DFT results

diamond (C), (110) surface, hydrogen-terminated film, 6.3 Å thick | DFT-PBEsol | ionization potential: 3.33 eV
HfCoNiSi2 (No. 119) | PET-OMat-S (machine-learned potential) | V/N: 13.4 Å³ per atom